We ran HSE06 + one-dimensional multiphonon theory on a native Ga interstitial (Gaᵢ) in beta-gallium(III) oxide (overall spin moment 0 μB when the defect charge is +3, 1 μB when it is +2) (remark: one charge is never the lowest (negative U); from an extrapolated curve; such values missed their lab check badly, and real capture can be far faster) and found that its electron capture cross section by direct multiphonon emission at 150 K for the defect in charge state +3 is 4.4e-14 cm².
When a substitutional Ta impurity at the Ga site (TaGa) in CuAu-I ordered InGaAs₂ (overall spin moment 0 μB when the defect charge is +2, 1 μB when it is +1) is calculated with HSE06 + one-dimensional multiphonon theory (remark: other routes probably dominate; such values missed their lab check badly, and real capture can be far faster), the hole capture cross-section σp at 150 K via direct multiphonon emission, defect charge q = +1 before capture is 8.7e-20 cm², the hole capture cross-section σp at 450 K via direct multiphonon emission, defect charge q = +1 before capture is 8.3e-20 cm², the hole trapping coefficient at room temperature via direct multiphonon emission, trap charge state +1 prior to capture is 1.6e-12 cm³/s and the Ea of the hole-capture cross-section σp(T) around 300 K (initial charge state q = +1) is 0.00 eV.